Computed values

We ran PBEsol on rhombohedral In5N2P2As (R3m) (biaxial ε∥ = +1.6%, (0001) plane) and found that its density of states within about 0.2 eV of the Fermi level is 0.086 states/eV per atom, its energy relative to the unstrained cell is 4.740 meV/atom and its mean in-plane stress, positive in tension is 2.111 GPa.

We ran r2SCAN on cubic ErInCu4 (F-43m) and found that its density of states within about 0.2 eV of the Fermi level is 0.545 states/eV per atom, its spin polarisation near the Fermi level is -80.79 % and its largest spin moment on one atom is 2.903 μB.

When W5TaAl2 (P-4m2) is calculated with r2SCAN, the density of states within about 0.2 eV of the Fermi level is 0.299 states/eV per atom.

We ran LDA on tetragonal HfNbC2 (P4/mmm) and found that its density of states within about 0.2 eV of the Fermi level is 0.293 states/eV per atom and its mean Fermi velocity is 7.128 10⁵ m/s.

When monoclinic AuGeAs2 (C2/m) (P = 5 GPa) is calculated with r2SCAN-L, the density of states within about 0.2 eV of the Fermi level is 0.341 states/eV per atom and the mean Fermi velocity is 9.109 10⁵ m/s.

When trigonal Pt2Se3Te (P3m1) (uniaxial [1-100] strain of +2%, laterally clamped) is calculated with LDA, the density of states within about 0.2 eV of the Fermi level is 0.321 states/eV per atom.

We ran WC on cubic MgNiCuZn (F-43m) (P = 2.5 GPa) and found that its density of states within about 0.2 eV of the Fermi level is 0.405 states/eV per atom and its mean Fermi velocity is 8.026 10⁵ m/s.

When TaRuNiCu (Pmmm) (-1.6% biaxial strain in the (001) plane) is calculated with HISS, the density of states within about 0.2 eV of the Fermi level is 0.108 states/eV per atom, the energy relative to the unstrained cell is 10.19 meV/atom and the mean in-plane stress, positive in tension is -8.060 GPa.

When orthorhombic Sr2Pd2Ag (Immm) (+0.75% [010]/[100] shear strain) is calculated with TPSS, the density of states within about 0.2 eV of the Fermi level is 0.337 states/eV per atom.

When tetragonal Ti3CuAl2 (P4/mmm) is calculated with HSE06, the density of states within about 0.2 eV of the Fermi level is 0.565 states/eV per atom, the shear modulus (Hill average) is 53.39 GPa, the Young's modulus (Hill average) is 140.1 GPa, the elastic constant C11 is 162.0 GPa, the elastic constant C12 is 111.3 GPa and the elastic constant C13 is 103.8 GPa.

When VCr2 (C2/m) is calculated with HSE06, the density of states within about 0.2 eV of the Fermi level is 0.416 states/eV per atom.

We ran r2SCAN+SOC on tetragonal ZnTiPt6 (P4/mmm) and found that its density of states within about 0.2 eV of the Fermi level is 0.641 states/eV per atom.

We ran r2SCAN on cubic Nb3CrRu4 (Im-3m) and found that its density of states within about 0.2 eV of the Fermi level is 0.731 states/eV per atom, its spin polarisation near the Fermi level is 45.75 % and its largest spin moment on one atom is 3.342 μB.

When tetragonal Ca2CuO2F2 (I4/mmm) is calculated with r2SCAN, the density of states within about 0.2 eV of the Fermi level is 0.105 states/eV per atom.

When NbTa3 (P42/mmc) (on the lattice of NbW3) is calculated with vdW-DF3-opt2, the density of states within about 0.2 eV of the Fermi level is 1.172 states/eV per atom.

We ran mBEEF on tetragonal Mg2Zr2Au2AgZn (P-4m2) and found that its density of states within about 0.2 eV of the Fermi level is 0.273 states/eV per atom.

We ran PBEsol+SOC on tetragonal CaIrRuGe2 (I-4m2) (using the CaCoRuGe2 cell parameters) and found that its density of states within about 0.2 eV of the Fermi level is 0.529 states/eV per atom.

We ran HSE06 on orthorhombic LaYPt2 (Amm2) (+1.6% (001) biaxial strain, out-of-plane dimension fixed) and found that its density of states within about 0.2 eV of the Fermi level is 0.558 states/eV per atom, its mean Fermi velocity is 5.451 10⁵ m/s, its energy relative to the unstrained cell is 7.493 meV/atom and its mean in-plane stress, positive in tension is 3.044 GPa.

When Fe2InGe (Fm-3m) is calculated with LDA (remark: not the ground state), the density of states within about 0.2 eV of the Fermi level is 1.097 states/eV per atom, the mean Fermi velocity is 2.402 10⁵ m/s and the largest spin moment on one atom is 0.000 μB.

When hexagonal SrPt3Zn2 (P6/mmm) is calculated with AM05, the density of states within about 0.2 eV of the Fermi level is 0.355 states/eV per atom.

When tetragonal Sr4MgAg (P4/mmm) is calculated with AM05, the density of states within about 0.2 eV of the Fermi level is 1.027 states/eV per atom.

We ran optB86b-vdW on tetragonal Nb3S2 (I4/mmm) and found that its density of states within about 0.2 eV of the Fermi level is 0.483 states/eV per atom.

When tetragonal MoPt2Co (P4/mmm) is calculated with PBEsol, the density of states within about 0.2 eV of the Fermi level is 1.071 states/eV per atom, the mean Fermi velocity is 3.252 10⁵ m/s, the spin polarisation near the Fermi level is -54.35 %, the largest spin moment on one atom is 1.895 μB, the Poisson's ratio (Hill average) is 0.272 and the longitudinal speed of sound in a polycrystal is 5.349 km/s.

When tetragonal TiIrRhSn (I-4m2) is calculated with HSE06 (remark: doubtful: the average over energy may be far from the value at the Fermi level itself, and can even change the other way), the density of states within about 0.2 eV of the Fermi level is 0.083 states/eV per atom.

When tetragonal BaIr2P2 (I4/mmm) (using the BaIr2As2 cell parameters) is calculated with SCAN+rVV10, the density of states within about 0.2 eV of the Fermi level is 0.488 states/eV per atom.

When TiAl3-type Pd3In is calculated with PBEsol, the density of states within about 0.2 eV of the Fermi level is 0.433 states/eV per atom and the mean Fermi velocity is 6.090 10⁵ m/s.

When tetragonal ZrGaIn2 (I4/mmm) is calculated with LDA, the density of states within about 0.2 eV of the Fermi level is 0.296 states/eV per atom and the mean Fermi velocity is 7.195 10⁵ m/s.

We ran MS-B86bl on orthorhombic InAgSn8 (C222) and found that its density of states within about 0.2 eV of the Fermi level is 0.486 states/eV per atom.

When trigonal Pd2CuSn2 (P-3m1) (using the Pd2AgSn2 cell parameters) is calculated with HISS+SOC, the density of states within about 0.2 eV of the Fermi level is 0.239 states/eV per atom.

We ran PBEsol on tetragonal IrNiCu (I4mm) (P = 7.5 GPa) and found that its density of states within about 0.2 eV of the Fermi level is 1.260 states/eV per atom and its mean Fermi velocity is 2.713 10⁵ m/s.

We ran r2SCAN on hexagonal HfTaCSb (P6_3mc) (using the HfZrCSb cell parameters) and found that its density of states within about 0.2 eV of the Fermi level is 0.385 states/eV per atom.

When A15 V3Ir (biaxial ε∥ = +1.2%, (111) plane) is calculated with mTASK, the density of states within about 0.2 eV of the Fermi level is 0.411 states/eV per atom.